Crystal  Symmetry  Case  Theory  Remark  Isotropic component of the ⁹¹Zr hyperfine tensor [MHz]
monoclinic ZrO2  P21/c  Hf on Zr's site next to N on O's site, charge 0, spin 1/2, on the O site with 3 Zr at a mean 2.09 Å, about C1 symmetry, nucleus: Zr with 6 O at 2.04 to 2.27 Å and 1 N at 2.20 Å, 2.2 Å from the atom with the most spin  PBEsol on HSE06 geometries  this charge is never the stable one; the isotropic part is numerically unsure by about 3 MHz; the isotropic part lacks core polarization  8.78